DFT results

rev-vdW-DF2 gives arsenic(III) fluoride (AsF3) (#173) (4 GPa) a theoretical band gap of 4.94 eV.